compound  case  method  remark  result
carbon-depositing step CCHC* → CHC* + C* on the (0001) face of ruthenium  -  optB88-vdW//rev-vdW-DF2  the same calculation in rev-vdW-DF2 missed its lab check  forward activation barrier from the adsorbed reactant 0.95 eV
the reaction CH2* → CH* + H* on Rh(111)  -  rev-vdW-DF2  this method missed its lab check  forward activation barrier from the adsorbed reactant 0.05 eV
reaction MoO(PhEt)* → Mo(PhEt)* + O* on Mo(111)  PhEt: ethylbenzene  optB88-vdW//rev-vdW-DF2  the same calculation in rev-vdW-DF2 missed its lab check  forward activation barrier from the adsorbed reactant 0.76 eV
surface reaction CH$_{3}$NC(CH$_{3}$)NCH_ads → CH$_{3}$NC(CH$_{3}$)NC_ads + H_ads on single-crystal Ir(111)  -  rev-vdW-DF2  this method missed its lab check  forward activation barrier from the adsorbed reactant 0.82 eV
breakup of surface-bound CH$_{3}$CH$_{2}$CH$_{2}$CH$_{3}$ into surface-bound CH$_{3}$CH$_{2}$CH$_{2}$CH$_{2}$ and H fragments on (021)-oriented, Si-terminated C49 TiSi$_{2}$ (crystal axes chosen so that a < c < b)  -  r2SCAN+rVV10//rev-vdW-DF2  the same calculation in rev-vdW-DF2 missed its lab check  forward activation barrier from the adsorbed reactant 1.64 eV; E$_{TS}$ − E(gas-phase reactant) 1.29 eV
reaction Ru(dmbd)(CO)3* → Ru(CH3C(CH)C(CH2)CH3)(CO)3* + H* on Ru/Si-terminated CsCl-type RuSi(110)  dmbd: 2,3-dimethylbutadiene  r2SCAN+rVV10//rev-vdW-DF2  the same calculation in rev-vdW-DF2 missed its lab check; the barrier may be too low, as DFT didn't follow the whole path  forward activation barrier from the adsorbed reactant 1.09 eV; E$_{TS}$ − E(gas-phase reactant) 0.09 eV